Computed values

We ran r²SCAN+rVV10 on an unsupported (001) thin film of β-phase (C2/m) Ga$_{2}$O$_{3}$ with a thickness of 6 cation layers (5 H$_{2}$O adsorbed per side per 37 Å², (2×1) surface unit cell, indices of the 12.2 × 3.0 × 5.8 Å bulk cell) (remark: not checked against measurements) and found that its mean metal–ligand bond length of surface OH species attached to 2 metal centres is 1.94 angstrom, its mean QTAIM charge of surface OH with 2 nearest-neighbour cations is -0.66 e and its mean Bader charge of surface H$_{2}$O species with no bonded cation neighbors is 0.01 e.

We ran PBEsol + Boltzmann transport with a constant mean free path on Sc1 Sn2 (I4$_{1}$/amd) (relaxed using the r2SCAN functional) (remark: the same calculation in r2SCAN missed its lab check; so anisotropic that a polycrystal's value can lie far from the mean) and found that its Hall carrier concentration n$_{H}$ at 295 K (from the magnitude of the mean R$_{H}$) is 3.68 ×10²² cm⁻³ and its Hall mobility at 295 K normalized to a 1 nm mean free path is 1.02 cm²/(V s).